Computed values

Cu₄Ru₄V (I4/mmm, no. 139) by MACE-MPA-0 (machine-learned potential) -> bulk elastic modulus 201 GPa
Co₃Fe₁₃ (P4/mmm, no. 123) by PET-OMat-S (machine-learned potential) -> bulk elastic modulus 156 GPa
AuAg3In (R3m) by PBEsol -> bulk elastic modulus 106 GPa
Sn5Te6 (C2/m) by MACE-MPA-0 (machine-learned potential) -> bulk elastic modulus 26 GPa
AlB₂N₂P (I4̄m2, no. 119) by PBEsol -> bulk elastic modulus 216 GPa
In₂Pt₃Sb (Cmcm, no. 63) by PBEsol -> bulk elastic modulus 140 GPa
Cu₂HgSe₂SiTe₂ (Fmm2, no. 42) by PBEsol -> bulk elastic modulus 61 GPa
Ba2SrCaO4 (P4/mmm) by LDA -> bulk elastic modulus 95 GPa
BaIn2Po4 (I422) by r2SCAN -> bulk elastic modulus 21 GPa
Al₂In₂N₈ScY₃ (P2/m, no. 10) by PBEsol -> bulk elastic modulus 189 GPa
O₈PbSrZr₃ (Cm, no. 8) by r2SCAN -> bulk elastic modulus 103 GPa
BiCa₂LaO₆ (R3̄, no. 148) by SevenNet-l3i5 (machine-learned potential) -> bulk elastic modulus 99 GPa